ordered AlP₀.₅As₀.₅ [R3m, #160]; MACE-MPA-0 (machine-learned potential); G_VRH 39.01 GPa; Hill-averaged Young's modulus 102.4 GPa; elastic constant C11 152.0 GPa; elastic constant C12 64.47 GPa; elastic constant C13 55.80 GPa; elastic constant C33 162.4 GPa
ordered InP₀.₆As₀.₄(112̄0) slab [R3m, #160], film 8.6 angstroms in thickness; DFT (PBE); E_surf 0.5 J m-2
pyrite-type PdS2 [Pa-3]; DFT (PBE); density 5.369 g/cm³; ⟨dNN⟩ 2.206 Å; length of lattice vector a 5.953 Å; mean separation ⟨d⟩ between sulfur and its 4 closest neighbors 2.407 Å; vs experiment: PdS2 (Pbca): density 4.91 g/cm³
orthorhombic PtSi [Pnma, #62], neutral interstitial N atom, Si-rich limit, 32-atom supercell; PET-OMat-S (machine-learned potential); E_f 2.3 eV
ordered BiSbS₁.₅Te₀.₅Se [Pm, #6]; MACE-MPA-0+D3(BJ) (machine-learned potential); volume 27 A^3/atom
Br₂Cl₄Li₅Na [C2/m, #12]; DFT-LDA; volume 18 A^3/atom
Se₄TaV [P6̄m2, #187], Sb replacing Se (next to 3 V), biaxial ε∥ = -0.8% on (0001), 25% Sb; DFT-LDA; electronic density of states near the Fermi level (within about 0.4 eV) 0.846 states/eV per atom; DOS spin polarization near EF 2.85 %; net magnetic moment of the simulation cell (spin only) 0.308 Bohr magnetons; maximum local spin moment 0.306 Bohr magnetons
brookite TiO2 [Pbca], (010) surface, 13.8 Å film; Buckingham (force field); E_surf 2.2 J m-2; vs experiment: TiO2 (brookite, Pbca): mean surface energy 1 J/m² (calorimetry)